At the LAK ΔSCF on r2SCAN geometries level, a Zn atom (neighbours O at 1.89, 2.01, 2.01 and 2.14 Å; nearest metal Zn at 2.72 Å; 2.88 Å from the defect) at interstitial H (charge +1; as a hydroxyl; nearest metals In at 2.6 Å, In at 2.7 Å, In at 2.8 Å, Ga at 2.8 Å and Zn at 2.9 Å) in amorphous InGaZnO4 (cooled at 270 K/ps) (remark: not checked against measurements; a learned potential made the glass; includes a lasting rearrangement of the glass; without the cell's charged background, about 0.2 eV higher per unit of positive charge) shows a ΔBE(Zn 2p) relative to the Zn mean in the defect-free film of 0.34 eV.